Computed values

Cd1 Cu4 O6 Pb1 [Pmm2, #25] / rMS-RPBEl (remark: doubtful: it includes the strain energy of another functional's geometry) / formation energy: -0.5 eV/atom
AgTlSiSe$_4$ [I$\bar{4}$, tetragonal] / r2SCAN / formation energy: -0.4 eV/atom
Pd5PbSb [P4/mmm] / PET-MAD-S 1.6 (machine-learned potential) / formation energy: -0.4 eV/atom
Y$_4$AlAs$_5$ [I4/m, tetragonal] / PET-OMAD-S (machine-learned potential) / formation energy: -1.2 eV/atom
MgAu$_2$SiS$_2$Se$_2$ [C2, monoclinic] / PET-MAD-S 1.6 (machine-learned potential) / formation energy: -0.6 eV/atom
Pt3ZnSb2 [Cmcm] / HSE06 / formation energy: -0.6 eV/atom
Ni$_6$CuAgIn$_4$ [I4/mmm, tetragonal] / PET-OMat-S (machine-learned potential) / formation energy: 0.0 eV/atom
Pd$_5$AuC$_2$ [C2, monoclinic] / BLYP (remark: doubtful: it includes the strain energy of another functional's geometry) / formation energy: 0.3 eV/atom
MoTiS$_2$Se$_2$ [P$\bar{6}$m2, hexagonal] / optB88-vdW (remark: doubtful: it includes the strain energy of another functional's geometry) / formation energy: -1.0 eV/atom
Cr$_5$Re$_2$ [I4/mmm, tetragonal] / revTPSS (remark: doubtful: it includes the strain energy of another functional's geometry) / formation energy: 0.1 eV/atom
Mg2CdZnTe4 [Cm] / LDA (remark: doubtful: it includes the strain energy of another functional's geometry) / formation energy: -0.6 eV/atom
Mg4PbP2Bi2 [P4/mmm] / PBEsol / formation energy: -0.2 eV/atom
ZrPtSnSe$_6$ [P3m1, trigonal] / LDA (remark: doubtful: it includes the strain energy of another functional's geometry) / formation energy: -0.7 eV/atom
BaCaSn$_2$O$_6$ [P4/mmm, tetragonal] / SCAN+rVV10 / formation energy: -2.5 eV/atom
Ti$_8$Ir$_3$Cu$_5$ [P4mm, tetragonal] / HSE06 / formation energy: -0.3 eV/atom
C6H14N4O4Te2 [P-1] / rVV10 / formation energy: -0.4 eV/atom
PbH$_3$Br [Cmc2$_1$, orthorhombic] / r2SCAN+D3(BJ) / formation energy: 0.1 eV/atom
LaCo$_2$SiN [Cmcm, orthorhombic] / PBEsol / formation energy: -0.8 eV/atom
ZnInPTe [R3m] / N12 / formation energy: -0.3 eV/atom
Nb1 Rh2 Ru2 W1 [Imm2, #44] / HSE06 (remark: doubtful: this method may have relaxed the cell to another structure than the given one) / formation energy: 0.1 eV/atom
AgCuF$_6$ [P312, trigonal] / LDA (remark: doubtful: it includes the strain energy of another functional's geometry) / formation energy: -1.3 eV/atom
Bi$_3$NbO$_7$ [C222$_1$, orthorhombic] / HSE06 (remark: doubtful: it includes the strain energy of another functional's geometry) / formation energy: -1.7 eV/atom
BaAgAsS$_4$ [I$\bar{4}$, tetragonal] / WC (remark: doubtful: it includes the strain energy of another functional's geometry) / formation energy: -0.6 eV/atom
Ti2Mn2Pd2AlGe [P-4m2] / PET-OMat-S (machine-learned potential) / formation energy: -0.4 eV/atom